Calculations on AlN$_5$Sc$_2$Y$_2$ (R3m) with CAM-B3LYP+SOC yield a theoretical band gap E$_g$ of 3.94 eV. With DFT-LDA, we obtain for Ge$_3$Si$_5$ (P$\bar{4}$3m) a theoretical band gap E$_g$ of 0.36 eV. With hybrid DFT (HSE06), we obtain for LaLuNb$_2$O$_8$ (I$\bar{4}$) (using the LaScNb$_2$O$_8$ cell parameters) a theoretical band gap E$_g$ of 5.63 eV. Calculations on MoN2F4 (P-1) (-0.8% uniaxial strain along [100]) with hybrid DFT (HSE06) yield a theoretical band gap E$_g$ of 2.16 eV. With DD-RSH-CAM, we obtain for cesium bisulfide (P2$_1$/m) (+1% biaxial strain in (010), no Poisson relaxation) a theoretical band gap E$_g$ of 6.00 eV. Calculations on Ge$_4$Hf$_3$Sb$_4$Zr (I4mm) (at 1 gigapascals) with hybrid DFT (HSE06) yield a theoretical band gap E$_g$ of 0.00 eV. With DFT (PBEsol), we obtain for GaO$_8$V$_2$Y (I$\bar{4}$) (using the YScV$_2$O$_8$ cell parameters) a theoretical band gap E$_g$ of 1.76 eV. With hybrid DFT (HSE06), we obtain for AgAl$_2$PdTa$_2$ (C2/m) (using the Ta$_2$CuPdAl$_2$ cell parameters) a theoretical band gap E$_g$ of 0.00 eV. Calculations on BaCl$_5$La (C2/c) with hybrid DFT (HSE06) yield a theoretical band gap E$_g$ of 5.58 eV. With MN15-L, we obtain for AsIrLa (I4$_1$md) ((100) biaxial strain, ε = -2%) a theoretical band gap E$_g$ of 0.00 eV. In the lab, unstrained AsIrLa (I41md) shows a band gap of 0 eV (a metal, no gap). Calculations on CuAl2-type AgIn$_2$ with DFT-LDA yield a theoretical band gap E$_g$ of 0.00 eV. Experiment gives it a band gap of 0 eV (C16, a metal, no gap). Calculations on Al$_3$Ga$_2$GeLa$_6$ (C2) with HSE03 yield a theoretical band gap E$_g$ of 0.00 eV.